{"compound": "SiO2 of zeolite framework type ATO at a temperature of 390 K and a pressure of 4 bar", "system": "20% Xe, balance Kr, regeneration at 0.02 bar", "method": "VASP (PBE-TS)", "working capacity [mmol/g]": 0.684}
{"compound": "CAN-type AlAsO4 at 395 K and 8 bar", "system": "10% SF6 in N2, emptied to 0.02 bar", "method": "VASP (PBE-D3)", "working capacity [mmol/g]": 0.477, "share released [%]": 74.5}